DFT (PBEsol) gives ordered Mg0.2Zn0.8S (100) (I-4, #82) (8.6 Å thick) an ionization potential of 6.03 eV.
PBE+D3(BJ) predicts that Nb3SeS5 (Cm, #8) has a formation energy of -1.12 eV/atom.
DFT (PBE) predicts that a neutral H interstitial in WMoN2 (P63/mmc) (32-atom cell) has a largest shift of a host atom of 0.094 Å.
DFT (PBEsol) predicts that a 2D form of ordered Sn0.75Ge0.25Te0.25S0.75Se has a formation energy of -0.26 eV/atom.
DFT-LDA predicts that a neutral vacant F site (Va_F) in α-calcium fluoride (Ca-rich limit, 24-atom supercell) (remark: doubtful: it includes the strain energy of another functional's geometry) has a formation energy of 0.80 eV.
DFT (PBE) gives a (111) surface slab of cadmium fluoride (t ≈ 10 Å, outermost F atoms replaced with H) an electron affinity of 3.39 eV.
revPBE+D3 predicts that ordered AlAs0.5Sb0.5 (Cm, #8) has a volume of 26.3 Å³/atom.
SevenNet-0 (machine-learned potential) predicts that GeSiN2O (Cm) has a volume of 13.1 Å³/atom.
SevenNet-l3i5 (machine-learned potential) predicts that half-Heusler MnNiSb (110) (8.3 Å thick) has a surface energy of 1.21 J/m2.
HSE06@PBE gives YTlS2 (11-20) (R-3m, #166) (4.0 Å thick) an electron affinity of 2.66 eV.
PET-OMat-S (machine-learned potential) predicts that a neutral vacant Se site (Va_Se) (site 4 of 4) in a sheet of GeSb2Se4 (relative to the pure elements, supercell of 28 atoms) (remark: doubtful: it includes the strain energy of another functional's geometry) has a formation energy of 1.34 eV.
PET-OMat-S (machine-learned potential) predicts that Co4MgCaS8 (F-43m, #216) has a volume of 17.7 Å³/atom.
LAK gives a neutral vacant O site (Va_O) in t-hafnium oxide (Hf-rich limit, 24-atom supercell) (remark: doubtful: it includes the strain energy of another functional's geometry) a formation energy of 0.84 eV.
DFT (PBEsol) predicts that ordered Mg0.25Cd0.75O (Amm2, #38) has a volume of 15.1 Å³/atom.
DFT (PBE) gives WNbSi4 (010) (P2_1/m, #11) (4.6 Å thick) a work function of 4.41 eV.
vdW-DF-C09 predicts that a Sb atom occupying a Pb lattice site (Sb_Pb) (site 1 of 3) in Pb3GeSi3C5 (P3m1, #156) (substituted fraction x = 1/9) has a calculated gap between filled and empty levels of 0.000 eV.